DFT results

r2SCAN+rVV10 gives the TiN(100) (Fm-3m)/SrTiO3(100) (Pm-3m) interface (remark: this method failed a lab check: work of separation) a work of separation (WoS) of 1.57 J m-2.